Calculated properties

## 3C-carborundum (F-43m), Au interstitial (Au_i)
HSE results
remark: a lower state may be missing; spin-orbit coupling matters here, and is left out; less sure for a partly filled d or f shell; the guest may have taken a host atom's site; this method missed its lab check
E(+2/+1) - E_VBM: 0.59 eV
E_CBM - E(+2/+1): 1.64 eV

## α-cristobalite SiO2(101) with 4.9 single silanols per nm², reaction In-O-H* + Sn(NMe2)4 → In-O-Sn(NMe2)3* + HNMe2 (next cycle's ligand exchange; following O-H* + InMe3 → O-InMe2* + CH4 and then O-InMe2* + H2O → O-InMe(OH)* + CH4 and then O-InMe(OH)* + H2O → O-In(OH)2* + CH4; the grafted In is bonded to one O and one OH of the surface), 1.63 nm² cell
transition-state theory on r²SCAN+rVV10 results
remark: this method missed its lab check on barriers; a barrierless path may exist; a higher saddle may lie on the way; a lower path may exist; the products lie above the transition state; the starting surface has a lower form
log10 k for the surface reaction of the adsorbed reactant (k in s⁻¹, 100 °C): 6.2
log10 k for the surface reaction of the adsorbed reactant (k in s⁻¹, 200 °C): 7.7
log10 k for the surface reaction of the adsorbed reactant (k in s⁻¹, 300 °C): 8.7
log10 k for the surface reaction of the adsorbed reactant (k in s⁻¹, 400 °C): 9.3

## GaN(10-10) with coadsorbed OH (one on each surface Ga) and H (one on each surface N), etch step *Ga + *NH + HF(g) + H2O(g) → *Ga-F + *NH-H + H2O(g) (HF splitting its H-F bond over Ga and NH, with H2O as the proton's relay), 0.99 nm² surface cell
RPBE//r²SCAN+rVV10 results
remark: not checked against measurements
pre-reaction coadsorption energy of the two molecules (negative values indicate binding): -0.44 eV

## polar orthorhombic ZrO2 (space group Pca2_1) with 3.12% of the cations replaced by V and 1.56% of the anions replaced by N, cell relaxed to zero stress, single Zr31VO63N SQS, all units switched together through Pbcm, oxygen penetrating the cation planes
r²SCAN+rVV10 results
remark: not checked against measurements
ΔE_sw (switching barrier): 125.0 meV per formula unit
energy difference between the reversed and initial states at fixed dopant positions: 0.1 meV per formula unit
c-axis spontaneous polarization, half the polarization change on switching: 69.2 μC/cm²